Simulation summary

Formula; Symmetry; Method; Remark; Relative energy vs. Imm2 ordering [meV per atom]
Ga3PAs2; Cm; GFN1-xTB (tight binding); -; 0.867
In2GaN3; Cm; GFN1-xTB (tight binding); -; 12.04
Cd3SSe2; Cm; PW91; doubtful: it includes the strain energy of another functional's geometry; 1.687